Computed values

DD-r2SCANH with spin-orbit coupling predicts that SrSnN2 (I-42d) has a DD-r2SCANH minimum direct gap minus fundamental gap of 0.00 eV.
DD-r2SCANH with spin-orbit coupling gives KCu3S2 (C2/m) a DD-r2SCANH minimum direct gap minus fundamental gap of 0.08 eV.
DD-r2SCANH with spin-orbit coupling gives CdK₂F₄ (#139) a DD-r2SCANH minimum direct gap minus fundamental gap of 1.26 eV.
DD-r2SCANH with spin-orbit coupling gives CsTlC4O4 (Cm) a DD-r2SCANH minimum direct gap minus fundamental gap of 0.19 eV.
DD-r2SCANH with spin-orbit coupling predicts that La₂SeF₄ (#166) has a DD-r2SCANH minimum direct gap minus fundamental gap of 0.00 eV.
DD-r2SCANH with spin-orbit coupling gives CeBaF₆ (#148) a DD-r2SCANH minimum direct gap minus fundamental gap of 0.00 eV.
DD-r2SCANH with spin-orbit coupling predicts that NaZrMnH6 (P3m1) has a DD-r2SCANH minimum direct gap minus fundamental gap of 0.12 eV.
DD-r2SCANH gives βII-lithium orthovanadate a DD-r2SCANH minimum direct gap minus fundamental gap of 0.06 eV.
DD-r2SCANH with spin-orbit coupling predicts that RhGaO₃ (#12) has a DD-r2SCANH minimum direct gap minus fundamental gap of 0.04 eV.
DD-r2SCANH with spin-orbit coupling predicts that Cs2AgBiCl6 (P-3m1) has a DD-r2SCANH minimum direct gap minus fundamental gap of 0.11 eV.
DD-r2SCANH with spin-orbit coupling predicts that CaGeO₄H₂ (#43) has a DD-r2SCANH minimum direct gap minus fundamental gap of 0.00 eV.
DD-r2SCANH with spin-orbit coupling predicts that TaMg₂TlO₆ (#146) has a DD-r2SCANH minimum direct gap minus fundamental gap of 0.00 eV.
DD-r2SCANH with spin-orbit coupling predicts that NbTiO₃N (#2) has a DD-r2SCANH minimum direct gap minus fundamental gap of 0.25 eV.
DD-r2SCANH with spin-orbit coupling gives PbNa₂S₂ (#164) a DD-r2SCANH minimum direct gap minus fundamental gap of 0.17 eV.
DD-r2SCANH with spin-orbit coupling predicts that CsYCdSe3 (Cmcm) has a DD-r2SCANH minimum direct gap minus fundamental gap of 0.03 eV.
DD-r2SCANH with spin-orbit coupling predicts that TiGa₂ZnN₄ (#7) has a DD-r2SCANH minimum direct gap minus fundamental gap of 0.05 eV.
DD-r2SCANH with spin-orbit coupling gives RbAg3Te2 (C2/m) a DD-r2SCANH minimum direct gap minus fundamental gap of 0.02 eV.
DD-r2SCANH with spin-orbit coupling predicts that BiSrO₂Br (#63) has a DD-r2SCANH minimum direct gap minus fundamental gap of 0.14 eV.
DD-r2SCANH with spin-orbit coupling predicts that ScCdAgI₆ (#149) has a DD-r2SCANH minimum direct gap minus fundamental gap of 0.50 eV.
DD-r2SCANH with spin-orbit coupling predicts that AgYS₂ (#62) has a DD-r2SCANH minimum direct gap minus fundamental gap of 0.00 eV.
DD-r2SCANH with spin-orbit coupling gives MgTl₂Br₄ (#139) a DD-r2SCANH minimum direct gap minus fundamental gap of 0.33 eV.
DD-r2SCANH with spin-orbit coupling predicts that Ag₂ThP₂ (#164) has a DD-r2SCANH minimum direct gap minus fundamental gap of 0.36 eV.
DD-r2SCANH with spin-orbit coupling predicts that AgCs₂PSe₄ (#5) has a DD-r2SCANH minimum direct gap minus fundamental gap of 0.20 eV.
DD-r2SCANH predicts that anatase titanium dioxide (#141) has a DD-r2SCANH minimum direct gap minus fundamental gap of 0.35 eV.
DD-r2SCANH with spin-orbit coupling predicts that AlNbO4 (I41md) has a DD-r2SCANH minimum direct gap minus fundamental gap of 0.00 eV.
DD-r2SCANH with spin-orbit coupling predicts that CuLuS₂ (#62) has a DD-r2SCANH minimum direct gap minus fundamental gap of 0.08 eV.
DD-r2SCANH with spin-orbit coupling predicts that Ag₂RbPS₄ (#121) has a DD-r2SCANH minimum direct gap minus fundamental gap of 0.41 eV.
DD-r2SCANH with spin-orbit coupling predicts that Cu₃Li₂NaTe₃ (#44) has a DD-r2SCANH minimum direct gap minus fundamental gap of 0.00 eV.
DD-r2SCANH with spin-orbit coupling predicts that SnBeAc₂O₆ (#148) has a DD-r2SCANH minimum direct gap minus fundamental gap of 0.00 eV.
DD-r2SCANH with spin-orbit coupling predicts that 9R-barium germanate (#166) has a DD-r2SCANH minimum direct gap minus fundamental gap of 0.18 eV.
DD-r2SCANH with spin-orbit coupling gives MgZrO3 (R3c) a DD-r2SCANH minimum direct gap minus fundamental gap of 0.00 eV.
DD-r2SCANH with spin-orbit coupling gives BeAs₂O₆ (#162) a DD-r2SCANH minimum direct gap minus fundamental gap of 0.00 eV.